formula & symmetry & functional & result \\
\hline
lithium manganese telluride (LiMnTe2) & P3m1 & r2SCAN meta-GGA & theoretical density 4.32 g/cm³; cohesive energy E_c 2.91 eV atom⁻¹; total DOS at the Fermi energy 0.463 per eV per atom \\
GdInSe2 & R-3m & r2SCAN+rVV10 & ΔH_f -1.47 eV atom⁻¹ \\